Computed values

When tetrakis(dimethylamido)hafnium adsorbed on a full inhibitor layer of isopropanol (bound by iPrOH + OH* → C3H7O* + H2O; 5.0 per nm²), less one molecule per cell, on amorphous HfO₂ surface bearing 6.7 OH groups per nm² (cell footprint 1.19 nm²) is calculated with r²SCAN+rVV10 (remark: one patch of a glass that a learned potential made), the d(Hf_mol···H_inh), shortest is 3.40 Å, the z-position of the precursor Hf relative to the top heavy atom of the undisturbed layer is 2.1 Å and the net Bader charge of the adsorbed molecule is 0.02 e.
We ran r²SCAN+rVV10 on HfCl4 adsorbed on a full inhibitor layer of octylphosphonic acid (bound by OctPO3H2 + NH2* → PC8H18O3* + NH3; 4.3 per nm²), less one molecule per cell, on amorphous Si₃N₄ film surface with NH₂ and NH site densities of 4.3 and 4.3 nm⁻², respectively (cell footprint 1.16 nm²) (remark: one patch of a glass that a learned potential made; the reference layer relaxed to a lower form; the slab has a lower form) and found that its d(Hf_mol···H_inh), shortest is 2.74 Å, its z-position of the precursor Hf relative to the top heavy atom of the undisturbed layer is 2.0 Å and its net Bader charge of the adsorbed molecule is 0.00 e.
When tetrakis(dimethylamido)hafnium adsorbed on a full inhibitor layer of butanethiol (bound by BuSH → C4H9S* + H*; 4.4 per nm²), less one molecule per cell, on bare NiSi(010), in the setting Pnma, whose b is the shortest axis (1.13 nm² cell) is calculated with r²SCAN+rVV10 (remark: crowded by its periodic images; the reference layer relaxed to a lower form; the slab has a lower form), the d(Hf_mol···H_inh), shortest is 3.09 Å, the z-position of the precursor Hf relative to the top heavy atom of the undisturbed layer is 3.4 Å and the net Bader charge of the adsorbed molecule is 0.02 e.
We ran r²SCAN+rVV10 on HfCl4 adsorbed on a full inhibitor layer of butyltrihydroxysilane (bound by Si(nBu)(OH)3 → SiC4H11O3* + ½ H2; 5.1 per nm²), less one molecule per cell, on bare ruthenium(0001) (cell footprint 1.57 nm²) (remark: it binds more strongly between the inhibitors; the reference layer relaxed to a lower form) and found that its d(Hf_mol···H_inh), shortest is 2.81 Å, its z-position of the precursor Hf relative to the top heavy atom of the undisturbed layer is 1.3 Å and its net Bader charge of the adsorbed molecule is 0.00 e.